Simulation summary

[r2SCAN] amorphous In-Ga-O with In:Ga = 2:1, O atom (bonded to 1 In and 2 Ga; 2.60 Å from the defect) at interstitial H (charge -1; as H on metal; nearest metals In at 1.9 Å, In at 1.9 Å, Ga at 2.5 Å, Ga at 2.6 Å and In at 3.2 Å) (remark: such values missed their lab check; a learned potential made the glass; usually not the lowest form at this charge; includes a lasting rearrangement of the glass): ¹⁷O quadrupole coupling constant (C_Q) = 5.61 MHz, quadrupole asymmetry parameter η = 0.34
[rev-vdW-DF2] reaction AlH3(N(CH3)3)* → AlH3* + N(CH3)3* on Al/Ni-terminated NiAl(110) precovered with 4.3 CO per nm², 0.94 nm² cell (remark: this method missed its lab check on clean surfaces' barriers; the clean surface's value is doubtful): change in transition-state energy from the clean surface, with both energies relative to the gas = -0.04 eV
[r2SCAN+rVV10] Sc-doped wurtzite GaN with Sc on 50% of cation sites, stress-free, one quasi-random Ga24Sc24N48 cell, single domain (remark: not checked against measurements): piezoelectric tensor component e33 = 2.75 C/m², piezoelectric tensor component e31 = -0.62 C/m², piezoelectric tensor component e15 = -0.19 C/m², e31,f piezoelectric coefficient of a substrate-clamped film = -3.03 C/m²
[r2SCAN+rVV10] Si(100)-(2×1), with one F on each dimer atom, etch step F2(g) → F (on a further Si and a further Si) + F (on the site's own Si), with the surface's Si-Si parted (the first reaction of F2 near the Si-Ge back bond of (*Ge)2SiF2; once the site has reacted with 1 F2; Ge in place of three of the site's Si neighbours), 1.18 nm² cell (remark: not checked against measurements): adsorption energy before reaction (negative if bound) = -0.18 eV, ΔE_rxn (separated reactants → product) = -6.21 eV
[PBEsol] α-quartz SiO2 [P3221], interstitial Mg, in the lowest form on its migration path (remark: not checked against measurements): lowest principal value of the force dipole tensor at defect charge q = +2, Fermi level at the top of the valence band (positive when it dilates the crystal) = -2.6 eV, intermediate principal double-force moment of the defect (elastic dipole, positive = expansive), charge +2, Fermi level at the top of the valence band = -1.0 eV, P_max(q = +2, E_F = E_VBM), largest eigenvalue of the elastic dipole tensor (positive = expansion) = 3.7 eV
[a collision-limit estimate on ωB97M-V//PBE0-D3(BJ) with Lindemann falloff] gas-phase reaction CH3OH → CH2OH + H (remark: not checked against measurements): upper-limit log10 k (k in s⁻¹) at 300 °C with 100 Pa of N₂ as bath gas = -21.4
[HSE06-D3(BJ)//r2SCAN+rVV10] Ge(111) surface with each topmost Ge atom bonded to one Cl atom, etch step (*Ge)3GeCl + NH3(g) → (*Ge)3Ge(NH2) + HCl(g) (NH3 replacing Cl), 1.25 nm² cell (remark: its k-points omit Γ, so the gap may be too wide; other bonds change too): calculated thin-slab band gap including surface states after the reaction step and removal of any gaseous product = 1.74 eV, E_HOMO − E_vac of the slab (after the step, any gaseous product desorbed) = -6.34 eV, slab LUMO energy vs. vacuum after reaction, with any gas-phase product removed = -4.60 eV
[PBEsol + Landauer transport] Mn at the [11̄0]-tilt Σ3 (112) coherent twin boundary in body-centered cubic Mo, substituting for Mo, 1.37 solute atoms per nm² (remark: the same calculation in r2SCAN missed its lab check on pure metals' clean boundaries; the functionals differ widely on the added resistance; what a magnetic solute adds depends strongly on the functional; the functionals differ on the solute's moment; may not be converged): RA_doped − RA_clean = 0.030 fΩ m², RA product = 0.679 fΩ m², electron reflection coefficient R (mean) = 45.7 %, G/A (Landauer) = 0.6735 ×10¹⁵ S/m²